a free-standing (100) film of 6 cation layers cut from β (C2/m) Ga2O3, indexed on a 12.2 × 3.0 × 5.8 Å cell, 2×1 cell, bare, doped with 2 Zn for Ga and 1 O vacancy per 35 Å² cell, dopants in the outermost cation layer; LDA on r2SCAN+rVV10 geometries (remark: not checked against measurements); solution energy (taking up wurtzite ZnO and giving off β-Ga2O3) 0.386 eV per Zn; doping-induced change in the vacuum level difference (dopant-side surface minus opposite surface) -0.27 eV